DFT results

formula; symmetry; functional; N(E) within ~0.2 eV of E_F [states/eV per atom]; average band velocity magnitude at E_F [10⁵ m/s]; spin polarisation near the Fermi level [%]; largest local magnetic moment (spin contribution) [Bohr magnetons]
Rh2Ni; P-3m1; r2SCAN meta-GGA; 1.350; 3.831; -11.84; 0.860